{"compound": "In3Ga2Sb2As3", "space_group": "Cm", "method": "r2SCAN", "avg. NN distance at the Sb site (4 neighbors) [angstrom]": 2.743}